1. RbSr2As5 (Cmc21): r2SCAN+rVV10 mean atomic volume 27.9 Å3/atom
2. Dy$_{6}$S$_{4}$Tl (Cmcm, no. 63), (130)-oriented surface: r²SCAN (remark: on (130), with the saddle 0.40 eV below the gas) kinetic barrier to dissociative adsorption of NH$_{3}$ gas with the r2SCAN meta-GGA 0.00 eV
3. Y2Pd5Ga5 (Pmmm), (012) surface: r²SCAN surface energy σ 1.27 J m-2
4. NaMgF$_{3}$ (sodium magnesium trifluoride) (Pnma, no. 62): HSE calculated minimum vertical gap between the valence and conduction bands 9.41 eV
5. NiAs-type vanadium monophosphide, (10-11)-oriented surface: GGA-PBEsol work function Φ 4.01 eV
6. BeMg$_{3}$S$_{4}$ (I-42m, no. 121), (102)-oriented surface: r²SCAN surface energy σ 0.63 J m-2
7. Cl$_{6}$NaU (P-31c, no. 163): r2SCAN+rVV10 interlayer sliding barrier 1.09 meV/Å², interlayer sliding barrier (at the harder gap if there are two) 1.09 meV/Å²
8. Ni$_{7}$PdS$_{16}$ (R-3, no. 148): r²SCAN crystallographic density D$_{x}$ 4.57 g/cc, formation energy ΔE$_{cp}$ relative to the most competing phases 24 meV/atom, E$_{coh}$ per atom 3.89 eV/atom